ordered Ba<sub>0.5</sub>Ca<sub>0.5</sub>ZrO<sub>3</sub> (Imm2) was studied in r2SCAN+rVV10 (remark: doubtful: it includes the strain energy of another functional's geometry), where its energy relative to the Amm2 structure equals -36.15 meV/atom.
Within TPSS, ordered K<sub>0.5</sub>Li<sub>0.5</sub>NbSe<sub>3</sub> (R32) (remark: doubtful: the gap is so narrow that the bands may be crossed or inverted) is found to have a calculated smallest direct gap of 0.239 eV.
Within PBE, ordered Hf<sub>0.5</sub>Zr<sub>0.5</sub>C (Imma) (remark: doubtful: it includes the strain energy of another functional's geometry) is found to have a formation energy of -0.95 eV/atom.
Within PET-MAD-S 1.6 (machine-learned potential), Hf4C3Si (P63/mmc) is found to have a volume of 14.0 Å³/atom.
Within EAM (force field), CsCl-type AuMg (under biaxial strain of +3% in the (111) plane, other dimensions fixed) (remark: without LO-TO splitting) is found to have a highest zone-center phonon of 248 cm-1.
ordered Ti<sub>0.75</sub>Zr<sub>0.25</sub>O<sub>2</sub> (I-42m) was studied in PBEsol, where its formation energy equals -3.18 eV/atom.
Within PBE, W2IrAg (Pmm2) is found to have a volume of 15.7 Å³/atom.
Ag<sub>3</sub>LiPd<sub>2</sub>H<sub>4</sub> (Amm2) was studied in PET-OMat-S (machine-learned potential) (remark: without LO-TO splitting), where its highest zone-center phonon equals 1533 cm-1.